Calculated properties

Compound, Space group, Theory, Result
alpha-PrB₃O₆, -, r2SCAN, electron mass (along b) 1.5 m_e; electron mass (at 7° from c) 2.1 m_e; electron mass (at 7° from the normal to the bc plane) 16 m_e
C₁₅H₁₄FeO₄, Cc, r2SCAN+rVV10, electron mass (along a) 1.4 m_e; electron mass (normal to the ab plane) 36 m_e
Tl₂MnNp₂Se₆, C2/m, r2SCAN+rVV10, electron mass (at 9° from a) 8.1 m_e; electron mass (along b) 9.9 m_e; electron mass (at 9° from the normal to the ab plane) 23 m_e
CaV₂O₆, C222, r2SCAN, electron mass (along b) 2.7 m_e; electron mass (along a) 5.7 m_e; electron mass (along c) 6.1 m_e
TlMnVCl₆, C2, r2SCAN+U+rVV10, electron mass (at 3° from [101]) 1.8 m_e; electron mass (along [10−1]) 6.4 m_e; electron mass (along b) 7.4 m_e
CsYCuBr₅, C2/c, r2SCAN+rVV10, electron mass (at 10° from c) 0.52 m_e; electron mass (along b) 1.1 m_e; electron mass (at 10° from the normal to the bc plane) 1.4 m_e
LiNbO₂F₂, P2₁/c, r2SCAN, electron mass (along b) 2.2 m_e; electron mass (at 2° from c) 11 m_e; electron mass (at 2° from the normal to the bc plane) 22 m_e
Rb₂Cu₂PuS₄, C2/m, r2SCAN, electron mass (along a) 6.4 m_e
Na₂CeCrF₈, P1̄, r2SCAN+U, electron mass (at 5° from [10−1]) 1.5 m_e; electron mass (at 18° from a) 17 m_e
YAg3Se3, P-31m, r2SCAN, electron mass (in the ab plane) 0.19 m_e; electron mass (along c) 0.13 m_e
K₂Sm₂NpSe₆, C2/m, r2SCAN+rVV10, electron mass (along b) 2.1 m_e; electron mass (along a) 5.4 m_e
C₁₃H₂₂O₃, P2₁, r2SCAN+rVV10, electron mass (along b) 17 m_e